Compound	Space group	System	Theory	Result
rhombohedral HfTeCl2	R3m	-	LDA+SOC	theoretical energy band gap 1.12 eV
orthorhombic PbCr5	Cmmm	constrained to the V5Pb lattice	MACE-MPA-0 (machine-learned potential)	softest optical mode frequency at q = 0 (negative if unstable) 51.49 1/cm
hexagonal NiBaS3	P63/mmc	-	LDA	theoretical energy band gap 0.00 eV
Cu3Te2	P4mm	-	HSEsol+SOC	DOS near EF (about ±0.2 eV) 0.250 states/eV per atom
monoclinic ordered Cs0.25Rb0.25K0.5I	P2/m	2 GPa	r²SCAN	longest Cs bond length in the first coordination shell 3.660 Å; volumetric strain -12.13 %
CaAlF6	Fm-3m	+1.5% uniaxial strain along [111], other dimensions held	GGA-PBEsol	softest optical mode frequency at q = 0 (negative if unstable) 56.51 1/cm
Sr2AlTaO6	R-3	-	HSE06	theoretical energy band gap 5.27 eV
trigonal Na3H2F	P-3m1	-	r2SCAN+D3(BJ)+SOC	enthalpy of formation -1.21 eV atom⁻¹
monoclinic OsHBr6	C2/m	4 GPa	rVV10	average volume per atom 23.0 Å³ per atom
tetragonal Ru3Zr2Hf	P4/mmm	-	GGA-PBEsol	C33 369.3 GPa; C44 73.19 GPa; ν (Hill average) 0.306; longitudinal sound velocity vl (polycrystalline) 5.436 km/s; S-wave velocity of the polycrystalline material 2.876 km/s; ΘD (elastic) 374.0 K
monoclinic Zr2HfN	C2	uniaxial strain ε = +1% along [100]	HSE06	DOS near EF (about ±0.2 eV) 0.234 states/eV per atom; strain energy Es 1.115 meV/atom; σ (uniaxial, tension positive) 1.976 GPa
cubic HfGe	Fm-3m	-	PET-OMAD-S (machine-learned potential)	average volume per atom 19.3 Å³ per atom
tetragonal CdZnGeSe4	I-4	-	GGA-PBEsol	average high-frequency dielectric constant 7.636; n_avg (long-wavelength limit, mean over directions) 2.763
A15 V3Sb	-	-	GGA-PBEsol	enthalpy of formation -0.27 eV atom⁻¹
rhombohedral SnCr2MgO6	R3	constrained to the MnCr2SnO6 lattice	HSE06	maximum local spin moment 2.655 μB
InGa3Sb4	Cm	-	PET-OMat-S (machine-learned potential)	softest optical mode frequency at q = 0 (negative if unstable) 34.20 1/cm